First-principles data

Hf3Os2Hg2 in No. 139 by r²SCAN => B_0 135 GPa
monazite-type LaAsO4 in P21/c by HSE => calculated smallest valence-to-conduction band separation at the same k-point 6.51 eV, calculated band gap with SOC 6.41 eV, density 5.53 g/cc, decomposition energy ΔE_d (compound minus competing phases) -168 meV per atom
Li3TaSe4 in No. 217 by r2SCAN+rVV10 => formation energy from the elements -1.2 eV per atom
La3O3(O2)2 in No. 12 by r²SCAN => B_0 47 GPa
ordered In0.875Al0.125As(110) in No. 216 by r2SCAN+rVV10 => surface formation energy 0.7 J/m2
Zr3TaN4 in No. 123, neutral nitrogen vacancy defect (Vac(N)), N-rich limit by GGA-PBEsol => formation energy E_f 2.1 eV
Mg4InGa7Te16 in No. 81 by r²SCAN => density 4.89 g/cc, E_coh per atom 2.94 eV per atom
Fe7Co11 in Cmmm by r²SCAN => total magnetic moment per atom 2.3 μB/atom
TaNi3 in Pmmn by r²SCAN => density 12.36 g/cc, decomposition energy ΔE_d (compound minus competing phases) -68 meV per atom, E_coh per atom 5.82 eV per atom, DOS(E_F) 0.59 per eV per atom
W2CoGa in P4/nmm, (001) surface, slab: large by RPBE => RPBE adsorption energy of NH3 -0.51 eV
Ti10Hg2PbB16 in No. 156 by GGA-PBEsol => B_0 197 GPa
SrAcS2 in No. 166 by r²SCAN => formation energy from the elements -2.3 eV per atom
Sc2Ta2W3Re2 in No. 139 by r2SCAN+rVV10 => total magnetic moment per atom 0.0 μB/atom
Ba3TiO5 in I4/mcm, (101) surface by r²SCAN => surface formation energy 0.7 J/m2
PbSi17O36 in I-4 by r²SCAN => total magnetic moment per atom 0.0 μB/atom
Al2CS in No. 26 by r²SCAN => formation energy from the elements -0.7 eV per atom
Ti5Si3O in No. 193 by r²SCAN => rigidity modulus 126 GPa, elastic modulus 304 GPa
Li3InV2O8 in P1 by r²SCAN => rigidity modulus 19 GPa, elastic modulus 50 GPa
TiNbO3(PO4) in No. 1 by r²SCAN => formation energy from the elements -2.8 eV per atom
Pt11Ge6(102) in No. 115 by GGA-PBEsol => surface formation energy 1.2 J/m2
Y7Ga16Bi in No. 191 by r²SCAN => atomic volume 21 A^3/atom
Tl2Sc6Sb3Se6 in No. 162 by r²SCAN => B_0 43 GPa
ullmannite-type IrSbSe in P213 by r2SCAN+rVV10 => density 10.92 g/cc, decomposition energy ΔE_d (compound minus competing phases) -129 meV per atom, E_coh per atom 4.92 eV per atom; vs expt.: density 11.04 g/cm³ (pyrite type, 298 K, ordered, X-ray density)
Sc2PdCu in No. 225 by r2SCAN+rVV10 => formation energy from the elements -0.6 eV per atom
Au7SnRuSb7F48 in P1 by HSE => calculated VBM–CBM gap 2.3 eV
LuCuSe2 in No. 156 by r²SCAN => density 7.38 g/cc, decomposition energy ΔE_d (compound minus competing phases) 16 meV per atom, E_coh per atom 4.67 eV per atom; vs expt.: LuCuSe2 (trigonal, P-3): density 7.35 g/cm³ (X-ray)
Li2HgAl2S5(111) in No. 5 by r²SCAN => surface formation energy 0.6 J/m2
Zr6ZnN in No. 2 by r²SCAN => formation energy from the elements -0.5 eV per atom
HgBe2Te3 in Cmc21, interstitial H by the study of a defect (r2SCAN+rVV10, against HSE06's band edges) => defect formation energy (DFE) with E_F at the center of the band gap, under defect-favoring growth conditions 1.97 eV
NiIrSn2(120) in No. 58, treated as non-magnetic by r2SCAN+rVV10 => workfunction 4.4 eV
Ti7SnO16 in No. 11 by r²SCAN => atomic volume 12 A^3/atom
TaGeAs in C2/m by r²SCAN => atomic volume 18 A^3/atom